{"compound": "amorphous SiO2 with 4.1 OH per nm²", "system": "MoO2Cl2 adsorbed on a full inhibitor layer of phenylphosphonic acid (bound by PhPO3H2 + OH* → PC6H6O3* + H2O; 3.4 per nm²), 1.45 nm² cell, gas at 10 Pa", "method": "transition-state theory on optB88-vdW//r2SCAN+rVV10", "remark": "not checked against measurements; one patch of a glass that a learned potential made; the slab has a lower form; with estimated vibrations", "log10 of the equilibrium fractional coverage of the molecular (non-dissociated) precursor state at 400 °C, ignoring its reactions": -5.8}
{"compound": "amorphous HfO2 surface bearing 6.7 OH groups per nm²", "system": "butylsilane adsorbed, lateral cell area 1.19 nm², under 10 Pa of gas", "method": "transition-state theory on rev-vdW-DF2//r2SCAN+rVV10", "remark": "not checked against measurements; one patch of a glass that a learned potential made", "log10 of the equilibrium fractional coverage of the molecular (non-dissociated) precursor state at 250 °C, ignoring its reactions": -7.1}
{"compound": "bare TiN(100) surface", "system": "tricarbonyl(cycloheptatriene)molybdenum adsorbed on a full inhibitor layer of trimethoxy(propyl)silane (bound by Si(nPr)(OMe)3 → SiC5H13O2* + CH3O*; 1.7 per nm²), lateral cell area 1.78 nm², under 10 Pa of gas", "method": "transition-state theory on r2SCAN+rVV10", "remark": "not checked against measurements; with estimated vibrations", "log10 of the equilibrium fractional coverage of the molecular (non-dissociated) precursor state at 250 °C, ignoring its reactions": -5.4}
{"compound": "W (110), bare", "system": "(cyclopentadienyl)tris(dimethylamido)hafnium adsorbed on a full inhibitor layer of butanethiol (bound by BuSH → C4H9S* + ½ H2; 6.1 per nm²), less one molecule per cell,, lateral cell area 1.48 nm², under 10 Pa of gas", "method": "transition-state theory on r2SCAN+rVV10", "remark": "not checked against measurements; the reference layer relaxed to a lower form; with estimated vibrations", "log10 of the equilibrium fractional coverage of the molecular (non-dissociated) precursor state at 250 °C, ignoring its reactions": -9.9}